Calculated properties

Crystal  Space group  System  Method  Remark  Work function [eV]  experimental value
WInO4(001) surface  P2_1/c  8.0 Å film  DFT-r2SCAN  -  6.23  -
Ag6Cu(11-20) surface  R-3m  4.3 Å film  DFT-HSE06  -  4.25  -
PdAgSn2  -  (11-20) slab, about 10 Å thick  DFT-r2SCAN  -  4.51  -
SrRuFeGe2  I-4m2  (100) surface, 4.1 Å film  DFT-r2SCAN  -  3.75  -
Co6PdNi(11-20) surface  P3m1  3.8 Å film  DFT-r2SCAN  -  4.49  -
barium cobaltite(100) surface  Cmcm  5.7 Å film  vdW-DF-C09  doubtful  3.02  -
CaPt2  P63/mmc  (10-10) surface, 4.6 Å film  SOGGA  -  3.32  -
NiCu2Zn3(10-10) surface  P-3m1  3.5 Å film  r2SCAN+rVV10  -  4.02  -
2H-gold(11-20) surface  -  8.5 Å film  DFT-HSE06  doubtful  4.92  Au (Fm-3m): work function 5.1 eV (photoelectric)
Ta2RuPt  C2/m  (001) surface, 9.7 Å film  DFT-PBEsol  -  4.38  -
Ga2TeS  -  silicon substituting for gallium (next to 1 Ga, 1 S and 2 Te) in a sheet, 1 in 16  DFT-HSE06  doubtful  3.47  -
Ca2Ni2Ge  -  (100) film, about 9 Å thick (on the ordered crystal's own axes), with Ba for the outermost Ca  r2SCAN-L  -  1.96  -
MnPt2Cu6  C2/m  (100) surface, 21.0 Å film  DFT-r2SCAN  not the ground state  4.28  -
V4Ru4Ni5  I4/m  (100) surface, 4.6 Å film  DFT-r2SCAN  -  4.27  -
molybdenum disilicide  -  (101) slab, about 12 Å thick, with Ge for the outermost Si  TM  -  4.88  -
TaAu2Cu  P4/mmm  (110) surface, 4.1 Å film  BLYP  -  4.00  -